First-principles data

platinum dialuminide (PtAl$_2$) (space group Fm$\bar{3}$m), fluorite-type structure, in uniaxial strain normal to (110), lateral lattice held
functional: r²SCAN
remark: past the first instability in r2SCAN
lowest phonon frequency (over a small supercell's wavevectors without the translations, negative if imaginary, at 18% tensile strain): -1.02 THz

cobalt aluminide (CoAl) (space group Pm$\bar{3}$m), in shear on (001) along [100], other stresses relaxed
functional: r²SCAN
remark: run without spin, though a magnetic state lies lower at the highest stress
lowest phonon frequency (over a small supercell's wavevectors without the translations, negative if imaginary, at 24.5% shear strain): 2.70 THz

zinc oxide (ZnO) (space group P6$_3$mc), wurtzite structure, under a constant hydrostatic pressure of 4 GPa, in tension along [0001], other stresses relaxed, stress and strain counted from the hydrostatic state
functional: r²SCAN
lowest phonon frequency (over a small supercell's wavevectors without the translations, negative if imaginary, at 18.8% tensile strain): 2.10 THz